The reaction O-H* + SiMe3(NMe2) + MeNH2 → O-SiMe3* + HNMe2 + MeNH2 (first ligand exchange) on OH-terminated α-cristobalite SiO2(101), 4.9 single SiOH/nm² (in-plane supercell area 1.63 nm²) was studied in RPBE//r²SCAN+rVV10 (remark: r2SCAN+rVV10 missed its lab check on barriers; a higher saddle may lie on the way; a lower path may exist), where its surface reaction barrier from the adsorbed reactant, E_act equals 1.26 eV, its transition state energy with respect to the isolated reactants equals 1.02 eV and its energy barrier of the reverse surface reaction, from adsorbed products equals 1.40 eV.
The etch step F2(g) → F (on a further Si) + F (on the site's own Si), with the surface's Ge-Si (the named bond) parted (the first reaction of F2 near the Si-Ge back bond of (*Ge)2(*GeH)SiH) on (2×1) Si0.5Ge0.5(100) with one hydrogen atom chemisorbed on each atom of the surface dimers (at a site with one Ge that starts bonded to Si at 2.39, Si at 2.40, Si at 2.44 and Ge at 2.45 Å, 1.22 nm² cell) was studied in r²SCAN+rVV10 (remark: this method missed its lab check on barriers; another bond may react more easily; no saddle was found; one random arrangement of the alloy), where its E_act (measured from the beginning of the reaction pathway) equals 0.00 eV.
Within HSE06-D3(BJ)//r²SCAN+rVV10, the reaction C4H9S* → C4H8 + SH* at a full inhibitor layer of butanethiol (bound by BuSH + OH* → C4H9S* + H2O; 5.6 per nm²) on Cu2O(100) with 5.6 bridging OH per nm² (a model of copper's native oxide) (1.43 nm² cell) (remark: r2SCAN+rVV10 missed its lab check on layers' densities and losses) is found to have a ΔE‡ of 2.95 eV, a ΔE_rxn to the adsorbed products of 1.06 eV, a ΔE_rxn (separated products) of 1.52 eV and a desorption energy of the gaseous by-product of 0.47 eV.
The ligand transfer F* + SiCl4 → Cl* + SiFCl3, which hands Cl to the added Hf atom (originally bonded to 6 F) on HfF4 (100) with one HfF4 unit added (1.52 nm² slab cell) was studied in r²SCAN+rVV10 (remark: this method missed its lab check on barriers), where its forward activation barrier starting from the adsorbed reactant equals 0.67 eV, its TS energy relative to separated reactants equals 0.06 eV, its transition-state energy relative to the adsorbed products equals 0.83 eV and its overall barrier height with desorption, max(Ej − Ei) for state j after state i equals 0.68 eV.
The reaction C3H9OSi* + H* → C3H10OSi at a full inhibitor layer of (dimethylamino)trimethylsilane (bound by SiMe3(NMe2) + H* → SiC3H9* + C2H7N; 3.4 per nm²) on non-crystalline InGaZnO4 with 6.9 surface OH groups per square nanometer (in-plane cell area 1.16 nm²) was studied in HSE06-D3(BJ)//r²SCAN+rVV10 (remark: r2SCAN+rVV10 missed its lab check on layers' densities and losses; one patch of a glass that a learned potential made; the saddle may be that of another motion; the slab has a lower form), where its ΔE‡ equals 1.55 eV.
The reaction SiH3Cl(g) → SiH2Cl* + H* (dissociative adsorption) at neighbouring atoms of two dimers in one row (bare Ge and bare Ge) on clean Ge(001)-(2×1) (in-plane supercell area 2.56 nm²) was studied in rev-vdW-DF2//r²SCAN+rVV10 (remark: r2SCAN+rVV10 missed its lab check on barriers), where its surface reaction barrier from the adsorbed reactant, E_act equals 0.51 eV, its transition state energy with respect to the isolated reactants equals 0.18 eV, its reverse barrier equals 1.22 eV and its overall activation energy, largest rise from any state to a later one equals 0.51 eV.
Within r²SCAN+rVV10, the reaction Si-H* + SiH3(NiPr2) → Si-SiH3* + HNiPr2 (ligand exchange on a hydrogen-ended surface) on hydrogen-terminated Si(111) surface with one H atom bonded to each topmost Si (A_cell = 1.15 nm²) (remark: not checked against measurements; a lower path may exist) is found to have an E(TS) − E(adsorbed reactants) of 1.04 eV, an ETS relative to the separated reactants of 0.63 eV, a reverse energy barrier from the product state before desorption of 0.94 eV and an overall kinetic barrier (largest E_later − E_earlier over all pairs of states, counting desorption) of 1.04 eV.
The reaction O-H* + PH3 → O-PH2* + H2 on non-crystalline Al2O3 with 7.2 surface OH groups per square nanometer (in-plane cell area 1.11 nm²) was studied in r²SCAN+rVV10 (remark: this method missed its lab check on barriers; includes a surface proton's move; one patch of a glass that a learned potential made; other bonds change too; the slab has a lower form), where its ETS − EIS, with the adsorbed state as initial state (IS) equals 2.38 eV.